First-principles data

Task: estimate the HSE06 result for Rb2CdSbH in No. 11.
Answer: calculated minimum direct energy gap 2.088 eV

Task: estimate the rev-vdW-DF2 result for a two-dimensional crystal of Mg2SeI2 in No. 166 (1L).
Answer: calculated minimum direct energy gap 2.986 eV

Task: estimate the HSE06 result for the (100) surface of LiSrBi in Pnma (8.1 Å film) (remark: doubtful: the cells may differ in a second way, such as a distortion that only some of them made, so their differences needn't come from the stated change).
Answer: calculated minimum direct energy gap 0.867 eV

Q: What does LDA give for a sheet of InGaSeTe in P63mc (1 layer)?
A: The calculated minimum direct energy gap is 1.562 eV.

Q: What does r2SCAN give for Bi2SeO6(110) in No. 68 (film thickness 5.3 Å)?
A: The calculated minimum direct energy gap is 3.560 eV.

Q: What does HSE06 give for KAl2NbO6 in No. 15?
A: The calculated minimum direct energy gap is 5.842 eV.

When bulk ZnTe (zincblende, F-43m) is measured, the band gap is 2.3 eV.
Q: What does r2SCAN+D3(BJ) give for a two-dimensional crystal of ZnTe (zinc telluride) in No. 166 (N = 3 layers)?
A: The calculated minimum direct energy gap is 1.328 eV.

Q: What does HSE06 give for ordered SrS0.2Se0.8 in No. 139?
A: The calculated minimum direct energy gap is 3.164 eV.

Q: What does HISS+SOC give for TlHfS2F(010) in No. 11 (film thickness 12.7 Å)?
A: The calculated minimum direct energy gap is 2.559 eV.

Q: What does HSE12 give for ordered Hf0.5Ti0.5S2(100) in No. 4 (film thickness 5.8 Å)?
A: The calculated minimum direct energy gap is 1.111 eV.

Q: What does HSE06 give for ordered Cs0.5Rb0.5SbS2(100) in No. 5 (film thickness 15.8 Å)?
A: The calculated minimum direct energy gap is 2.687 eV.

Task: estimate the HLE17 result for a two-dimensional crystal of PtSe2Br2 in No. 12 (N = 2 layers).
Answer: calculated minimum direct energy gap 0.907 eV